First-principles data

HSE06 ΔSCF predicts that an O atom (bonded to 3 Al at 1.81 to 1.88 Å; 5.4 Å from the defect's centre; 3.2 Å into the amorphous Al2O3 from the interface at the Ga face (0001) of GaN) at an O vacancy (charge 0; 1.1 Å into the amorphous Al2O3 from the interface at the Ga face (0001) of GaN) in a stack of Al2O3 on (0001)-oriented GaN (remark: atoms' shifts narrowly missed their lab check; one small model of the interface; the glass has partly ordered; not converged with the cell's size) has an O 1s chemical shift from the average binding energy in the bulk-like region of the amorphous Al2O3 in the absence of the defect of -0.49 eV.
HSE gives Sc on Hf's site next to Ta on Hf's site in HfZrO4 in Pc (polar orthorhombic phase, Hf and Zr in alternate (001) planes, charge -1, spin 1/2, about C1 symmetry, nucleus: Zr with 7 O at 2.04 to 2.26 Å, 3.44 Å from the atom with the most spin) a ∫(ρ↑ − ρ↓) dV over the atom's Voronoi cell of 0.009 electrons, an integrated s spin density inside the atomic PAW sphere of 0.002 electrons and a d-orbital spin population in the atom's PAW sphere of 0.007 electrons.
optB86b-vdW gives a bilayer of GaSe-type In2SSe (S-In-In-Se from the bottom) on InSe in AbbA CbbC stacking (stacking sequence read from the bottom up, capital letters denote anions, lattice-matched by strain) (remark: not checked against measurements) a Δφ (electrostatic potential in vacuum, above minus below) of 167.2 mV, a wavenumber of the rigid-layer shear mode of 15.0 cm⁻¹ and a LB mode frequency (rigid-layer approximation) of 22.9 cm⁻¹.
optB86b-vdW on r2SCAN geometries gives vacancy-mediated cadmium diffusion in tantalum(IV) carbide (TaC) in No. 225 (substituting for Ta, as a complex with a vacant Ta site) (remark: the same calculation in r2SCAN missed its lab check; an upper bound) an extrinsic diffusion activation energy (fixed vacancy concentration) of 5.26 eV.
optB88-vdW//rev-vdW-DF2 predicts that SiF2N(CH3)2* dissociation to SiFN(CH3)2* + F* over Si-terminated HfSi(210) (lattice constants b < c < a) (remark: the same calculation in rev-vdW-DF2 missed its lab check) has a forward barrier Ea,fwd, referenced to the adsorbed reactant of 0.27 eV.
PBEsol on HSE06 geometries gives vanadium (V, which isn't a vacancy) on Al's site in α-Al2O3 in R-3c (charge -1, spin 3/2, about C3 symmetry, nucleus: Al with 6 O at 1.86 to 1.99 Å, 3.51 Å from the atom with the most spin, mean of 3 alike) (remark: the isotropic part lacks core polarization) an isotropic hyperfine parameter a for ²⁷Al of 5.92 MHz and a ²⁷Al dipolar hyperfine coupling b (A∥ = a_iso + 2b) of 0.63 MHz.
RPBE on r2SCAN geometries predicts that an osmium-for-aluminum substitution in Ta2AlC in No. 194 (remark: not checked against measurements) has an Os impurity formation energy, referenced to bulk Os and bulk Al of 1.05 eV.
r2SCAN+rVV10 on rescaled r2SCAN geometries gives one Cl atom captured by the C monovacancy in hafnium(IV) carbide (HfC) in No. 225 (Cl coordinated by 6 Hf, vacancy formation energy included, Cl referenced to Cl2 gas and removed C to elemental C) (remark: not checked against measurements) an energy of solution ΔE_sol (ZPE not included) of 0.16 eV and a ZPE-corrected solution energy (ZPE from r2SCAN) of 0.20 eV.
r2SCAN+rVV10 predicts that the 6-cation-layer rutile (P42/mnm) TiO2(110) slab in vacuum (2×1 cell, bare, doped with 1 N for O and 1 F for O per 38 Å² cell, dopants in the middle layers) (remark: not checked against measurements) has a mean cation CN of F of 3, an average bond length around fluorine of 2.100 Å, a mean F Bader charge of -0.79 e, a mean cation CN of N of 3, an average bond length around nitrogen of 1.890 Å and a mean N Bader charge of -1.32 e.
rev-vdW-DF2//r2SCAN+rVV10 predicts that the etch step (*N)2(*NH)SiH + H2O(g) → (*N)2(*NH)Si(OH) + H2(g) (H2O replacing H) on β-Si3N4(0001) with 6.0 Si-H and 6.0 NH per nm² (1.50 nm² supercell) (remark: r2SCAN+rVV10 missed its lab check on barriers) has a reaction barrier measured from the adsorbed initial state of 1.67 eV, a relative TS energy (separated reactants = 0) of 1.30 eV, a reverse activation energy relative to the adsorbed products of 2.36 eV and an effective barrier (largest energy rise from an earlier to a later state along the pathway, including desorption) of 1.67 eV.
r2SCAN+rVV10 predicts that the etch step *Y + *OH + HCl(g) → *Y-Cl + H2O(g) (HCl turning OH into H2O; once the site has reacted with 1 HCl) on pristine (111) facet of bixbyite-phase Y2O3 (1.94 nm² supercell) has a zero-point contribution to the activation barrier measured from the adsorbed reactant of -0.01 eV, a zero-point energy difference, transition state minus isolated reactants of 0.03 eV, a zero-point energy correction to the adsorption energy prior to reaction of 0.04 eV and a ZPVE term in ΔEr (sep. reactants → sep. products) of 0.07 eV.
ωB97M-V//ωB97X-D3(BJ) gives the metathesis reaction SnH3Cl + BH3 → SnH4 + BH2Cl in the gas phase (remark: not checked against measurements) an enthalpy of the singlet transition state relative to the separated reactants at 298 K of 4.0 kJ/mol.
HSE gives a gallium-for-tin substitution adjacent to a tantalum-for-tin substitution in rutile tin(IV) oxide (charge +1, spin 1/2, about Cs symmetry, nucleus: Sn with 6 O at 2.06 to 2.07 Å, 4.66 Å from the atom with the most spin) (remark: the isotropic part lacks core polarization) a ¹¹⁹Sn isotropic hyperfine parameter of 13.5 MHz and an axial component b of the tin-119 hyperfine tensor (A∥ = A_iso + 2b) of 0.38 MHz.
DD-RSH-CAM predicts that a rhenium-for-yttrium substitution in YAl3N4 in No. 8 (ordered phase of the alloy) has a minimum Re–N interatomic distance in charge state +1 of 1.89 Å, a rhenium displacement from the lattice site in the +1 charge state of 0.23 Å, a minimum Re–N interatomic distance in charge state 0 of 1.95 Å, a rhenium displacement from the lattice site in the 0 charge state of 0.21 Å, a minimum Re–N interatomic distance in charge state -2 of 1.93 Å and a rhenium displacement from the lattice site in the -2 charge state of 0.51 Å.
harmonic transition-state theory on r2SCAN+rVV10//rev-vdW-DF2 predicts that MoO2I2* + Zn* → MoO2I* + ZnI* on Mo(110) (14.3 Zn/nm² precoverage) (1.12 nm² surface supercell) (remark: the same calculation in rev-vdW-DF2 missed its lab check on clean surfaces' barriers; an adsorbed state may be short-lived; it may split as it lands; no saddle, as the path falls straight to the products; may be too fast, as any rise to the separated fragments isn't counted) has a log10 of the forward reaction rate per site in s⁻¹ at unit coverages and 200 °C of 10.7, a log10 of the forward reaction rate per site in s⁻¹ at unit coverages and 300 °C of 11.1 and a log10 of the forward reaction rate per site in s⁻¹ at unit coverages and 400 °C of 11.4.
r2SCAN+rVV10 gives the etch step HCl(g) → Cl (on 1 In) + H (on 1 O) (HCl splitting its H-Cl bond, starting over In and O) on fluorinated (111) facet of bixbyite In2O3 carrying 10.1 F per square nanometre (surface unit cell of 1.78 nm²) (remark: not checked against measurements; the surface has many forms, and lower ones may exist) an adsorption energy of the reactant in the initial state, negative when bound of -0.47 eV and a reaction energy referenced to the separated reactants of -0.92 eV.
r2SCAN+rVV10 predicts that a single W adatom on the Ru(0001) surface whose outermost layer is one-quarter Ga (remark: not checked against measurements; the slab's magnetism may be an artefact; the added element's arrangement is assumed) has a lowest hopping diffusion barrier of 1.385 eV.
PBEsol on rescaled r2SCAN geometries predicts that a substrate-free layer, 0.69 nm thick, parallel to the (100) plane of niobium monoarsenide (NbAs) in No. 109 (thickness: 4 atomic layers, top-side adsorbate: ordered N at 2.4 atoms/nm², temperature: 300 K, transport direction: [010]) (remark: not checked against measurements; functionals differ widely on its moments) has a G_ball/W of 2.66 G₀/nm, a ballistic electrical conductance divided by cross-section area of 0.300 ×10¹⁵ S/m², a ratio of ballistic conductance per cross-sectional area to that of the bulk of 5.52, an electrical conductivity normalized to the bulk value for the same constant relaxation time of 1.80, a percentage of ballistic conductance carried by majority-spin electrons of 43 % and a ballistic conductance ratio G/G_clean (same crystallographic direction) of 0.603.
GGA-PBEsol predicts that Al diffusion along the coincident-site Mo(110)/TiN(111) heterointerface (Ti-terminated TiN) (14:13 lattice match, 0.8° rotation, strains of 0.2% and -2.7% in TiN) (remark: the same calculation in r2SCAN missed its lab check; an idealized interface) has a relative energy of substitutional Al, referenced to the most stable Al state there of 0.00 eV, an energy of the Al_Mo–v_Mo pair above the most favourable Al configuration there of 2.61 eV and a relative energy of the Al interstitial or interstitialcy, referenced to the most stable Al state there of 4.19 eV.
r²SCAN predicts that a Ga atom (bonded to 4 O; to 5 O without the defect; 2.40 Å from the defect) at an O vacancy (charge 0; the missing O was bonded to 1 In and 2 Ga; nearest metals Ga at 1.5 Å, In at 1.9 Å, Ga at 2.4 Å, In at 3.2 Å and Ga at 3.6 Å) in a-InGaO (In:Ga = 1:2) (remark: such values missed their lab check; a learned potential made the glass) has a ⁷¹Ga quadrupole coupling constant (C_Q) of 19.9 MHz and an electric field gradient asymmetry parameter of 0.38.
r²SCAN predicts that an In atom (bonded to 6 O; to 5 O without the defect; 3.85 Å from the defect) at an O vacancy (charge 0; the missing O was bonded to 2 In and 2 Ga; nearest metals In at 1.7 Å, Ga at 1.7 Å, In at 2.1 Å, Ga at 2.9 Å and Ga at 3.6 Å) in a-InGaO (In:Ga = 2:1) (remark: not checked against measurements; a learned potential made the glass; includes a lasting rearrangement of the glass; with the core hole its sign may differ) has an In 1s XPS binding energy shift (initial-state approximation) referenced to the mean of all In sites in the defect-free film of -0.46 eV and a change in the atom's initial-state In 1s binding energy on introducing the defect of -0.30 eV.
HSE predicts that interstitial B near the a-Al2O3/a-InGa3Zn2O8 interface (1.4 Å into the amorphous InGa3Zn2O8 from interface 2, bonded to 4 O at charge +3, bonded to 1 Ga + 2 O at charge +1) (remark: one site in one model; one charge is only metastable; the glass itself may hold the carrier; includes a wider rearrangement of the stack; the defect moves or rebonds away from this site; not converged with the cell's size; an unsure charge correction; its depth differs with its charge; this method missed its lab check; includes rebonding) has a configuration coordinate displacement ΔQ for the +3/+1 transition of 31.0 amu^½ Å.
HSE gives a zirconium-for-lanthanum substitution adjacent to a missing oxygen atom in hexagonal lanthanum sesquioxide in No. 164 (charge 0, spin 1/2, on the O site with 4 La at a mean 2.39 Å, about Cs symmetry, nucleus: O with 1 Zr at 2.06 Å and 3 La at 2.37 to 2.46 Å, 2.06 Å from the atom with the most spin, mean of 2 alike) (remark: this charge is never the stable one; the sign means little, as η is near 1) a ¹⁷O CQ of -0.68 MHz and an asymmetry parameter η of 0.90.
r2SCAN-D4//ωB97X-D3(BJ) gives the gas-phase proton-transfer reaction TiCl4 + CH3CH2OH → Ti(CH3CH2O)Cl3 + HCl (remark: the same calculation in ωB97M-V missed its lab check on transition metals' reaction enthalpies) an enthalpy of reaction at 298 K of -20.8 kJ/mol.
LAK on r2SCAN geometries predicts that an O atom (bonded to 4 In at 2.10 to 2.25 Å) in amorphous In-Ga-Zn-O (In:Ga:Zn = 4:1:1) (quenched structure 7, no defects) (remark: such values missed their lab check; a learned potential made the glass) has a C_Q (e²qQ/h) of ¹⁷O of -2.09 MHz.
HSE gives gallium vacancy in the vicinity of the interface between a pseudomorphic Al0.25Ga0.75N layer and GaN(0001) (1.0 Å inside Al0.25Ga0.75N, measured from interface 2 with the N-polar (000-1) face of GaN, bonded to 4 N) (remark: one site in one model; the defect moves or rebonds away from this site; this method missed its lab check) an isotropic hyperfine coupling constant A_iso of the 14N nucleus with the most spin density, charge state +4 of 30.7 MHz.
LAK with a full core hole on r2SCAN geometries predicts that an O atom (neighbours Ga at 1.87 Å (which has 5 O), In at 2.09 Å (5 O), In at 2.12 Å (5 O); 2.28 Å from the defect) at an O vacancy (charge +2; the missing O was bonded to 2 In and 2 Ga; nearest metals Ga at 2.0 Å, Ga at 2.1 Å, In at 2.4 Å, In at 2.5 Å and Ga at 3.2 Å) in a-InGaO (In:Ga = 1:1) (remark: such values missed their lab check; a learned potential made the glass) has a shift in the O K-edge absorption threshold with respect to the same atom without the defect of 0.39 eV and a centre-of-gravity shift of the O K-edge absorption spectrum with respect to the same atom in the defect-free cell of -0.12 eV.
r²SCAN gives an O atom (bonded to 1 In and 2 Ga; 2.08 Å from the defect) at an O vacancy (charge +2; the missing O was bonded to 3 Ga; nearest metals Ga at 1.9 Å, Ga at 1.9 Å, Ga at 2.0 Å, Ga at 3.5 Å and Ga at 3.6 Å) in amorphous In-Ga oxide (In:Ga = 1:5) (remark: not checked against measurements; a learned potential made the glass; without the cell's charged background, about 0.2 eV higher per unit of positive charge; with the core hole its sign may differ) an O 1s XPS binding energy shift (initial-state approximation) referenced to the mean of all O sites in the defect-free film of -0.34 eV and a change in the atom's initial-state O 1s binding energy on introducing the defect of -0.22 eV.
r2SCAN+rVV10 gives O2 adsorbed on bare Ge(111), with adatoms and rest atoms (2×2) (coverage 0.60 per nm², reacted: 2 of its O on 1 Ge, inserted into a surface bond, and in the surface 1 Ge-Ge bond opened) (remark: this method missed its lab check; other products may be lower) a reactive chemisorption energy, gas-phase reference (negative = exothermic) of -2.06 eV.
RPBE gives a 4-atom Sb cluster on bare WC(0001), ending in W (lowest form found, unreacted with the surface) (remark: the same calculation in r2SCAN+rVV10 missed its lab check; a larger cell may hold a lower, longer shape) an average adatom–adatom binding energy per atom of the cluster, isolated-adatom reference (positive = attractive) of 0.05 eV, an adatom detachment energy (one atom, final state an isolated adatom) of 0.04 eV, an Eb/n relative to isolated gas-phase atoms (positive = bound) of 3.90 eV and an E_2 + E_2 − EN (adsorbed clusters, N the total number of atoms) of 0.31 eV.
LAK on r2SCAN geometries gives Pb-doped 4H-SiC (P6₃mc, 1.3×10²¹ cm⁻³, 2.78% of C sites substituted) (uncharged dopants in a regular array, each on a hexagonal site next to 4 silicon atoms, r2SCAN lattice as before doping, 3m symmetry at the dopant, SOC ignored) (remark: not checked against measurements; another form is close in energy, and other methods may prefer it) an energy of the lowest split conduction-band-edge level in the doped crystal relative to the undoped edge of -0.157 eV, a spectral weight (split conduction band edge, lowest level) of 69 %, a dopant-induced shift of the second-lowest CBM sublevel of 0.053 eV and a spectral weight of the second-lowest level of the split conduction band edge of 19 %.
HSE gives a boron-for-aluminum substitution adjacent to interstitial hydrogen in aluminium nitride (AlN) (charge 0, spin 1/2, about Cs symmetry, nucleus: N with 1 B at 1.60 Å and 3 Al at 1.92 to 1.93 Å, 1.6 Å from the atom with the most spin, mean of 2 alike) (remark: this charge is never the stable one) a p contribution to the site's PAW-sphere spin magnetisation of 0.017 electrons.